First-principles data

## CoRuSi2Y2 (No. 115)
r²SCAN results
E_above_hull: 4 meV/atom

## α-GeTe, Al substituting for Ge
DD-RSH-CAM results
(1+/0) charge transition level above the VBM: 0.13 eV
(1+/0) charge transition level below the CBM: 0.43 eV
(0/1−) charge transition level above the VBM: 0.25 eV
(0/1−) charge transition level below the CBM: 0.32 eV

## GeSb6Te10 (No. 166)
r2SCAN+rVV10 results
E_above_hull: 4 meV/atom

## IrRh5 (No. 12), Mössbauer hyperfine parameters of 193Ir
r²SCAN results
Ir Mössbauer ΔEQ: -0.17 mm/s
principal EFG component Vzz at the Ir site: -1.07 ×10²¹ V/m²
ηQ(Ir): 0.46